Computed values

| Compound | System | Theory | Remark | Result |
|---|---|---|---|---|
| bare In0.5Ga0.5As(110) | surface As atom (bonded to 2 Ga and In, and to Hf of the adsorbate; 0.5 Å below the adsorbate-free surface's top heavy atom) beside intact adsorbed HfCl4, coverage 0.69 per nm² | r2SCAN+rVV10 | the alloy is an ordered stand-in | d$_{min}$(As–Ga) 2.47 Å; longest As–Ga bond length 2.51 Å; internuclear distance of the arsenic-indium bond 2.64 Å; surface–adsorbate As–Hf bond length 2.67 Å |
| bare, unpassivated (110) GaAs | surface As atom (bonded to 3 Ga, and to Al of the adsorbate; 0.2 Å below the adsorbate-free surface's top heavy atom) beside intact adsorbed AlEt3, adsorbed at a surface density of 0.74 × 10¹⁴ per cm² | r2SCAN+rVV10 | partly dissociated, with a bond stretched by over 18% | d$_{min}$(As–Ga) 2.43 Å; longest As–Ga bond length 2.50 Å; surface–adsorbate As–Al bond length 2.52 Å |